crystal & symmetry & case & functional & remark & theoretical Eg^dir [eV] & observed \\
\hline
Mg2ZnTe3 & Cc & (010) surface, 20.1 Å film & hybrid DFT (HSE06) & - & 2.956 & - \\
In3Ga2As4Sb (010) & Cm & 8.5-Å-thick slab & hybrid DFT (HSE06) & - & 1.573 & - \\
RbBaBr3 (100) & Pmmn & 12.2-Å-thick slab & hybrid DFT (HSE06) & - & 5.039 & - \\
KSnF3 (10-11) & R-3 & 10.7-Å-thick slab & hybrid DFT (HSE06) & - & 4.756 & - \\
ZnTe & P6_422 & - & r²SCAN+rVV10 & - & 1.065 & ZnTe (zinc blende, F-43m): band gap 2.25 eV \\
Mg2Cd3S3Te2 & R3m & - & sX-LDA & - & 0.593 & - \\
Pt2SSe3 & P2_1/m & - & rMS-RPBEl & doubtful: the gap is so narrow that the bands may be crossed or inverted & 0.241 & - \\
Sr2TeBr2 & R-3m & - & DFT (r2SCAN) & - & 3.751 & - \\
MgYAlGe2 & P3m1 & (11-20) surface, 6.4 Å film & hybrid DFT (HSE06) & - & 0.356 & - \\
Cd4ZnSe2Te3 (010) & Imm2 & 4.4-Å-thick slab & optB88-vdW & - & 1.854 & - \\
IrSbP & P2_1/c & - & WC & - & 0.979 & - \\
SnS (110) & I4/m & 11.8-Å-thick slab & hybrid DFT (HSE06) & - & 2.143 & bulk SnS (orthorhombic, Pnma): smallest direct gap 1.3 eV \\
CuCd2GaS4 & Cm & (010) surface, 5.8 Å film & hybrid DFT (HSE06) & - & 1.999 & - \\
Pb3S2Se (100) & Immm & 8.4-Å-thick slab & HSEsol+SOC & - & 1.435 & - \\
Rb2PdH2 & I4/mmm & (001) surface, 12.7 Å film & DFT (r2SCAN) & - & 1.625 & - \\
Tl2Cu2GeTe4 & Fmm2 & - & HISS & - & 0.984 & - \\